Simulation summary

crystal, space group, system, theory, remark, γ_surf [J/m2], observed
LaCu2(11-20) surface, "P6/mmm, #191", d_slab = 8.6 Å, SevenNet-0 (machine-learned potential), -, 0.98, -
cubic CuSe2(001) surface, -, d_slab = 9.0 Å, PBE, doubtful: it includes the strain energy of another functional's geometry, 0.11, -
NaCl-type CdSe(001) surface, -, d_slab = 8.6 Å, PBE, -, 0.23, -
MgHgSe2, P3m1, "(11-20) surface, 8.5 Å film", WC, -, 0.32, -
C54 TiGe2(001) surface, "Fddd, #70", d_slab = 10.9 Å, r2SCAN, -, 1.65, -
Ga2Ta3, P4/mbm, "(100) surface, 6.8 Å film", optB88-vdW, doubtful: it includes the strain energy of another functional's geometry, 2.74, -
NiPdSi2(100) surface, "Pmn2_1, #31", d_slab = 5.1 Å, PET-OMat-S (machine-learned potential), -, 1.30, -
wurtzite GaAs, P63mc, "(10-10) surface, 7.0 Å film", PBE, -, 0.47, "GaAs (zinc-blende, F-43m): surface energy = 0.86 J/m² ((110) face)"
Ga4AlAs4Sb(010) surface, "Cm, #8", d_slab = 8.1 Å, PBEsol, -, 0.67, -
Hg3SSeTe(11-20) surface, "P3m1, #156", d_slab = 8.9 Å, PBE, -, 0.07, -
rock-salt TiN, Fm-3m, "(110) surface, 8.9 Å film", r2SCAN, doubtful: it includes the strain energy of another functional's geometry, 2.91, -
BiRuO3(11-20) surface, "R3c, #161", d_slab = 8.7 Å, RPBE, doubtful: it includes the strain energy of another functional's geometry, 0.74, -
KSb(010) surface, "P2_1/c, #14", d_slab = 10.6 Å, PBE+D3, doubtful: it includes the strain energy of another functional's geometry, 0.43, -
TaAl(110) surface, "P4/mmm, #123", d_slab = 7.9 Å, PBEsol, -, 2.26, -
BaPI(010) surface, "Cc, #9", d_slab = 5.1 Å, PET-OMAD-S (machine-learned potential), "doubtful: the cells may differ in a second way, such as a distortion that only some of them made, so their differences needn't come from the stated change", 0.05, -
Ti2SiGe, C2/m, "(010) surface, 3.6 Å film", PBEsol, -, 1.84, -